Computed values

According to HSE06, a-SiTaOxNy (Si:Ta = 69:31, O:N = 94:6) (remark: a learned potential made the glass) has a computed bandgap energy with band tails included of 4.307 eV.
At the r2SCAN+rVV10 level, amorphous As10Se60Te30 (remark: a learned potential made the glass; this method failed its lab check; its conductivities tend to be low) shows a kAF (T = 100 K) of 0.127 W m-1 K-1, a kAF (T = 150 K) of 0.132 W m-1 K-1, a kAF (T = 200 K) of 0.134 W m-1 K-1, a kAF (T = 250 K) of 0.135 W m-1 K-1, a kAF (T = 400 K) of 0.136 W m-1 K-1 and a kAF (T = 500 K) of 0.136 W m-1 K-1.
At the r2SCAN+rVV10 level, a-Zn0.6Ga0.2W0.2O1.5 (remark: a learned potential made the glass) shows a Cahill–Pohl κ_min at room temperature of 0.84 W m-1 K-1, a high-temperature minimum thermal conductivity (Cahill model) of 0.91 W m-1 K-1, a compressional wave velocity of 4.39 km/s and a transverse elastic wave velocity of 2.23 km/s.
According to r2SCAN+rVV10, a-Ag0.08Si0.29S0.63 (remark: a learned potential made the glass) has a site-averaged Ag Born charge of 0.92 e, a site-averaged S Born charge of -1.29 e and a site-averaged Si Born charge of 2.56 e.
According to r2SCAN+rVV10, a-SiAlOxNy (Si:Al = 62:38, O:N = 73:27) (remark: a learned potential made the glass) has a mass density ρm of 2.851 g/cc, a Young's modulus of 142.082 GPa, a mean coordination of the cations of 4.168, an average bond length of 1.739 Å and an energy of formation ΔEf of -2.458 eV/atom.
According to r2SCAN+rVV10, a-Ge0.08As0.28Se0.59S0.05 (remark: a learned potential made the glass) has an electronic dielectric constant of 7.30 and a static dielectric constant ε0 of 9.93.
At the r2SCAN+rVV10 level, a-Hf0.67Ti0.27Zn0.06O1.94 (remark: a learned potential made the glass) shows a harmonic specific heat at 100 K of 0.135 J g⁻¹ K⁻¹, a harmonic specific heat at 150 K of 0.203 J g⁻¹ K⁻¹, a harmonic specific heat at 200 K of 0.258 J g⁻¹ K⁻¹, a harmonic specific heat at 250 K of 0.298 J g⁻¹ K⁻¹, a harmonic specific heat at room temperature of 0.328 J g⁻¹ K⁻¹ and a harmonic specific heat at 400 K of 0.367 J g⁻¹ K⁻¹.
At the r2SCAN+rVV10 level, a-Zn0.65Sn0.35O1.35 (remark: a learned potential made the glass) shows a harmonic specific heat at 500 K of 0.503 J g⁻¹ K⁻¹ and a harmonic specific heat at 600 K of 0.518 J g⁻¹ K⁻¹.
At the r²SCAN level, amorphous Fe0.68Si0.18B0.14 alloy (remark: a learned potential made the glass) shows a harmonic specific heat at 100 K of 0.236 J g⁻¹ K⁻¹, a harmonic specific heat at 150 K of 0.345 J g⁻¹ K⁻¹, a harmonic specific heat at 200 K of 0.412 J g⁻¹ K⁻¹, a harmonic specific heat at 250 K of 0.454 J g⁻¹ K⁻¹, a harmonic specific heat at room temperature of 0.481 J g⁻¹ K⁻¹ and a harmonic specific heat at 400 K of 0.512 J g⁻¹ K⁻¹.
At the r2SCAN with HSE06's shift level, amorphous As23Sb20Se57 (remark: a learned potential made the glass) shows a n(1550 nm) of 3.115.
At the r2SCAN+rVV10 level, amorphous Ta75Ti25 oxide (remark: a learned potential made the glass) shows a harmonic specific heat at 100 K of 0.140 J g⁻¹ K⁻¹, a harmonic specific heat at 150 K of 0.209 J g⁻¹ K⁻¹, a harmonic specific heat at 200 K of 0.263 J g⁻¹ K⁻¹, a harmonic specific heat at 250 K of 0.303 J g⁻¹ K⁻¹, a harmonic specific heat at room temperature of 0.334 J g⁻¹ K⁻¹ and a harmonic specific heat at 400 K of 0.374 J g⁻¹ K⁻¹.
According to r2SCAN+rVV10, a-Al0.65Ta0.35O1.85 (remark: a learned potential made the glass) has a site-averaged Al Born charge of 3.00 e, a site-averaged O Born charge of -2.04 e and a site-averaged Ta Born charge of 5.19 e.